Calculated properties

When a free-standing (01-12)-cut membrane of corundum-structured Ga2O3 (R-3c) comprising 14 cationic layers (indices in the a, b, c = 5.0, 5.0, 13.4 Å setting, adsorbate-free) is calculated with PBEsol on r²SCAN+rVV10 geometries (remark: not checked against measurements), the E_surf (mean of both faces) is 1.4 J/m^2, the energy relative to the bulk β (C2/m) phase is 189.7 meV per cation, the energy of the crystal that it was cut from relative to the bulk β (C2/m) phase is 24.7 meV per cation and the magnitude of the vacuum-level offset between the two faces is 0.00 eV.
When the surface reaction AlH(CH3)2I(ads) + ScI2(ads) → Al(CH3)2I(ads) + ScHI2(ads) on Al/Sc-terminated Al3Sc(111) is calculated with optB88-vdW//rev-vdW-DF2 (remark: this method puts whole depositions too far uphill), the reaction energy for separately adsorbed reactants and products is -0.17 eV.
We ran HSE06 + Boltzmann transport with a constant mean free path on CaPdPb (P-62m, No. 189) (structure optimized with r2SCAN) (remark: not checked against measurements) and found that its transverse orbital magnetoresistance Δρ/ρ at Bλ = 100 T nm (averaged over three axes) is 1.7 %, its transverse orbital magnetoresistance Δρ/ρ at Bλ = 1000 T nm (averaged over three axes) is 32 %, its orbital magnetoresistance with field parallel to current (average of three axes, B times mean free path = 100 T nm) is 0.78 % and its orbital magnetoresistance with field parallel to current (average of three axes, B times mean free path = 1000 T nm) is 11 %.
When the etch step (*O)3Si(CH3) + HCl(g) → (*O)3SiCl + CH4(g) (HCl replacing CH3) on amorphous SiO2 surface bearing 4.1 Si-CH3 groups per square nanometer (scission of the 1.84 Å bond at the Si with starting bonds Si-O 1.61, 1.64, 1.66 Å and Si-C 1.84 Å, in-plane cell area 1.45 nm²) is calculated with r²SCAN+rVV10 (remark: one patch of a glass that a learned potential made; one site of one small amorphous model), the Si-Cl distance at the transition state (a bond that the reaction forms) is 2.69 Å, the C-H distance at the transition state (a bond that the reaction forms) is 1.28 Å, the chlorine–hydrogen separation in the transition state for the bond that breaks is 1.72 Å, the silicon–carbon separation in the transition state for the bond that breaks is 2.12 Å and the lower bound on the wavenumber of the unstable (imaginary) mode at the TS is 585 cm^-1.
We ran rev-vdW-DF2 on Mo3Al (211) (Pm-3n, No. 223) (outer planes as cut: Mo2/Al2Mo2/Mo2/Mo2 at depths of 0.0/0.5/1.0/2.0 Å) (remark: not checked against measurements) and found that its work function is 4.5 eV.
When an O atom (bonded to 4 In; 2.79 Å from the defect) at interstitial H (charge -1; as H on metal; nearest metals Zn at 1.7 Å, In at 1.9 Å, Zn at 2.3 Å, In at 2.7 Å and In at 3.3 Å) in In-Ga-Zn oxide (amorphous, 3:1:1 metal atomic ratio) is calculated with LAK on r²SCAN geometries (remark: such values missed their lab check; a learned potential made the glass; usually not the lowest form at this charge; includes a lasting rearrangement of the glass), the NQCC C_Q for ¹⁷O is 1.24 MHz.
When the reaction N-H* + Ru(tmm)(CO)3 → N-Ru(CO)3(tmm·H)* (Ru(tmm)(CO)3 = tricarbonyl(trimethylenemethane)ruthenium) at a full inhibitor layer of benzotriazole (bound by benzotriazole + NH2* → C6H4N3* + NH3; 3.4 per nm²), less one molecule per cell, on NH2/NH-terminated amorphous Si3N4 (4.3 NH2/nm², 4.3 NH/nm²) (1.16 nm² supercell) is calculated with ωB97M-V//r²SCAN+rVV10 (remark: not checked against measurements; from a constrained structure, not a true saddle; its edge-sharing tetrahedra may be unusually reactive; one patch of a glass that a learned potential made; the slab has a lower form; the true top may be higher), the ETS relative to the separated reactants is 0.64 eV, the reaction barrier from the adsorbed state is 1.46 eV and the increase in TS energy caused by the inhibitor, relative to the uninhibited surface, each at its best site is 0.09 eV.
We ran HSE06 on Ta on Hf's site in HfO2 (Pca21) (in its lowest form at each charge) (remark: not checked against measurements) and found that its change in defect formation energy at -1.5% volumetric strain under hydrostatic deformation, charge state +1, Fermi level at the VBM is -76 meV, its change in defect formation energy at +1.5% volumetric strain under hydrostatic deformation, charge state +1, Fermi level at the VBM is 63 meV, its formation energy at -2% (001) biaxial strain relative to the unstrained crystal, charge state +1, Fermi level at the valence band maximum is -113 meV, its formation energy at +2% (001) biaxial strain relative to the unstrained crystal, charge state +1, Fermi level at the valence band maximum is 63 meV, its change in defect formation energy at -1% strain under uniaxial stress along [100], charge state +1, Fermi level at the VBM is 8 meV and its change in defect formation energy at +1% strain under uniaxial stress along [100], charge state +1, Fermi level at the VBM is -15 meV.
We ran LDA on polar orthorhombic HfO2 (space group 29) with cation-site Sc at 6.25% and compensating O vacancies on 1.56% of the O sublattice ((001)-oriented film at -1% biaxial strain, single Hf30Sc2O63 special quasirandom structure) (remark: not checked against measurements) and found that its mean strain-clamped static permittivity, electronic plus ionic is 20.3, its static relative permittivity εr along the film normal at constant strain is 21.1, its tr(ε∞)/3 is 5.13, its static dielectric tensor component ε11 at fixed strain, with 1 along the long axis a is 18.2, its clamped static relative permittivity along b is 21.7 and its static k value along the polar c axis at fixed strain is 21.1.
When Zn and Hf co-doped wurtzite AlN (16.7% and 16.7% of cation sites, respectively) ((0001)-oriented film at +1% biaxial strain, single Al32Zn8Hf8N48 special quasirandom structure, monodomain) is calculated with r2SCAN (remark: not checked against measurements), the piezoelectric modulus e33 is 2.31 C/m2, the piezoelectric modulus e31 is -0.57 C/m2, the piezoelectric modulus e15 is -0.21 C/m2 and the piezoelectric stress constant e31,f of a clamped thin film is -1.70 C/m2.
We ran optB86b-vdW on r²SCAN geometries on Cu in an interstitial position in NbC (Fm-3m, No. 225) (remark: not checked against measurements) and found that its impurity formation energy of Cu with μ_Cu = E_bulk(Cu) is 5.55 eV.
When the (-102) twin plane in monoclinic ZrO2 is calculated with PBEsol (remark: not checked against measurements; the cut leaves faces that lie above the crystal's plain ones), the W_sep (work of separation) is 2.44 J/m^2.
We ran RPBE on rescaled r²SCAN geometries on O bound to the Mo vacancy in Mo3Si (Pm-3n, No. 223) (O coordinated by 1 Si and 2 Mo, vacancy formation energy included, O from H2O releasing H2, removed Mo referenced to elemental Mo) (remark: not checked against measurements) and found that its dissolution energy neglecting zero-point vibrations is 3.38 eV and its heat of solution with the ZPE correction calculated in r2SCAN is 3.16 eV.
We ran PBEsol on HSE06 geometries on the O vacancy in hafnon (HfSiO4) (charge +1, spin 1/2, about Cs symmetry, nucleus: Si with 3 O at 1.61 Å, with the most spin) (remark: this charge is never the stable one) and found that its spin-up minus spin-down electron count in the atom's Voronoi cell is 0.492 electrons.
We ran rev-vdW-DF2 on adsorbed SiN on the Ni-terminated (100) surface of δ-Ni2Si (axis convention b < a < c) and found that its minimum bond length from adsorbed-species nitrogen to surface silicon is 1.73 Å, its minimum bond length from adsorbed-species nitrogen to surface nickel is 1.93 Å, its minimum bond length from adsorbed-species silicon to surface nickel is 2.23 Å, its shortest bond from adsorbate Si to surface Si is 2.72 Å and its length of the N–Si bond in the adsorbed state is 1.71 Å.
We ran HISS on a C dangling bond (backed by three Si) near the interface of SiO2 on the polar faces of 4H-SiC (0.9 Å into the 4H-SiC from interface 2, the C face, (000-1), of 4H-SiC against SiO2) (remark: one site in one model; the same calculation in HSE06 failed its lab check) and found that its thermodynamic charge-state transition energy (0/-1) measured from the valence band top of 4H-SiC is 2.30 eV.
When GaN with dual cation substitution by Mg (16.7%) and Hf (16.7%) in the layered-hexagonal (h-BN-type) phase, layers held planar (zero stress, one Ga32Mg8Hf8N48 special quasirandom structure (SQS)) is calculated with r²SCAN+rVV10 (remark: not checked against measurements), the lattice parameter a is 3.428 Å and the lattice constant c is 4.572 Å.
We ran r²SCAN+rVV10//rev-vdW-DF2 on Ru(PF3) on O-precovered Ru(0001) (9.8 O/nm²) (surface cell area 1.02 nm²) (remark: the same calculation in rev-vdW-DF2 missed its lab check on clean surfaces) and found that its formation energy taking Ru(s), HF(g), PH3(g) and H2(g) as the reference states is -1.21 eV.
We ran r²SCAN on r²SCAN+rVV10 geometries on Y in place of Hf paired with a vacancy of O at the 180° domain wall on (100) in polar orthorhombic (Pca21) Hf0.5Zr0.5O2 (with the tetragonal pattern kept and the polar layers in register, cations ordered in planes that alternate along c, charge +1, defect at (0, 0, 0) and (0.25, -0.25, -0.25) of the non-polar parent's cell, 3-fold O site, one defect per 51 Å² of wall) (remark: not checked against measurements; uncorrected for its images' field, which can attract the wall) and found that its absolute energy difference between the two domains is 0.225 eV.
We ran HSE06 on r²SCAN+rVV10 geometries on Zn and Si co-doped wurtzite AlN (8.33% and 8.33% of cation sites, respectively) ((0001) film, εxx = εyy = +1%, single SQS cell (Al40Zn4Si4N48), lowest unconstrained switching pathway found, 48 f.u. switched) (remark: not checked against measurements) and found that its polarisation switching barrier is 82.4 meV per formula unit.
When Cl on Ge's site in diamond-cubic Ge (Fd-3m) is calculated with G0W0@r²SCAN + r²SCAN relaxation energies (remark: an unsure finite-size correction; spin-orbit coupling matters here, and is left out; a charge may not be stable; not converged with the cell's size; not checked against measurements), the (+/0) charge transition level above the VBM is 0.37 eV.
When a surface O atom (bonded to H and Zn, and to Si of the adsorbate; donating an H bond to Cl; 0.4 Å above the adsorbate-free surface's top heavy atom) beside reacted SiMe3Cl (split into C3H9Si (on O) and Cl (on In)) on a-InGaZnO4 functionalized with OH at 6.9 groups/nm² (adsorbed at an areal density of 0.86/nm²) is calculated with r²SCAN ΔSCF on r²SCAN+rVV10 geometries (remark: its lab check passed, but had no case like this; one small patch, and a learned potential made the glass; the surface is metastable, as it has a lower form; other products may be lower), the EB(O 1s) (adsorbate-free surface E_vac = 0, calibrated to one experimental line) is 537.58 eV, the O 1s core-level shift with respect to the substrate line is 3.03 eV, the O 1s core-level shift excluding final-state screening, relative to the same line of the substrate is 1.50 eV and the final-state term of ΔEB(O 1s) relative to the substrate peak is 1.53 eV.
We ran PBEsol on polar orthorhombic ZrO2 (space group 29) with cation-site Gd at 6.25% and compensating O vacancies on 1.56% of the O sublattice ((111)-oriented film at -1% biaxial strain, single Zr30Gd2O63 special quasirandom structure) (remark: not checked against measurements) and found that its mean strain-clamped static permittivity, electronic plus ionic is 27.7, its static relative permittivity εr along the film normal at constant strain is 26.9, its tr(ε∞)/3 is 5.43, its static dielectric tensor component ε11 at fixed strain, with 1 along the long axis a is 22.0, its clamped static relative permittivity along b is 28.3 and its static k value along the polar c axis at fixed strain is 32.7.
When the gas-phase DEA channel Ge(SiH3)2 + e⁻ → Ge(SiH3)⁻ + SiH3 is calculated with CCSD(T)//ωB97X-D3(BJ) (remark: not checked against measurements), the reaction threshold energy from thermochemistry at 0 K is 0.82 eV.